crystal & space group & case & method & remark & result \\
\hline
Cd4Hf3O12Sn & P-1, triclinic & -3% uniaxial strain along [001] & HSE06 hybrid DFT & - & theoretical direct band gap 3.796 eV; median ħω of optical transitions 9.833 eV \\
La2ZnSi & P4/mmm & - & DFT-LDA & doubtful & average DOS within approximately ±0.2 eV of the Fermi level 0.580 states/eV per atom \\
C14H24N2NiO15P4 & C2/c, monoclinic & at 1 GPa & M08-SO & - & largest local magnetic moment (spin contribution) 1.732 μB \\
FeGa2IrLa & I-4m2, tetragonal & on the lattice of LaFeIrSi2 & r2SCAN meta-GGA & - & ⟨dNN⟩ 2.573 Å; average Ga-site bond length (4 nearest neighbors) 2.428 Å \\
BaFeO6Rh & P312, trigonal & at 1.5 GPa & DFT (PBEsol) & doubtful & average DOS within approximately ±0.2 eV of the Fermi level 0.246 states/eV per atom; degree of spin polarisation around EF 45.19 %; largest local magnetic moment (spin contribution) 1.757 μB \\
AgAl4Li3O8 & R-3m, rhombohedral & - & HSE06 hybrid DFT & doubtful: the cell is unstable against strain in DFT & c11 296.9 GPa; c12 80.60 GPa; c13 43.25 GPa; c33 443.8 GPa; c44 -11.86 GPa \\
In4AlP4As & R3m & +2% biaxial strain in the (11-20) plane, other dimensions held & PET-OMAD-S+D3(BJ) (machine-learned potential) & - & E_strained − E_unstrained 9.780 meV atom⁻¹; ⟨σ∥⟩ (tension positive) 3.072 GPa \\
CoN5Zr4 & I4/m, tetragonal & - & r2SCAN+rVV10 & not the ground state & average volume per atom 11.6 Å³ per atom \\
Ge4N8SiZr & I-4, tetragonal & - & DFT (PBEsol) & - & static relative permittivity 16.9 \\
Ca3O6Sc2 & I4/mmm, tetragonal & on the lattice of Ca3Al2O6 & HSE06 hybrid DFT & - & theoretical direct band gap 4.581 eV; harmonic average of the effective mass of holes over crystal directions 1.042 m_0 \\
Cl2PbSSr & P2/m, monoclinic & - & r2SCAN+rVV10 & - & theoretical direct band gap 2.575 eV \\
Cd4S5Zn & I-4m2, tetragonal & -2.4% biaxial strain in the (001) plane, other dimensions held & Stillinger-Weber (force field) & - & E_strained − E_unstrained 14.02 meV atom⁻¹; ⟨σ∥⟩ (tension positive) -4.130 GPa \\
CTe2 (carbon ditelluride) & Pbcn, orthorhombic & - & DFT-LDA & doubtful: it includes the strain energy of another functional's geometry & energy per atom referenced to the Pa-3 structure -12.08 meV atom⁻¹ \\
TiRhCoGa & I-4m2 & - & PET-OMat-S (machine-learned potential) & - & G_VRH 57.49 GPa; E_VRH 156.1 GPa; ω_max(Γ) of the simulation cell 292.2 cm^-1; VRH Poisson's ratio 0.358; longitudinal acoustic velocity (polycrystalline average) 5.504 km/s; S-wave velocity of the polycrystalline material 2.590 km/s \\
HgS2Se2Zn3 & Pmm2, orthorhombic & - & DFT (PBEsol) & - & effective mass of electrons 0.08 m_0 \\
Ni2Pd3PtSi3 & Amm2, orthorhombic & +1.5% biaxial strain in the (001) plane, other dimensions held & PET-OMat-S (machine-learned potential) & - & E_strained − E_unstrained 6.786 meV atom⁻¹; ⟨σ∥⟩ (tension positive) 5.214 GPa \\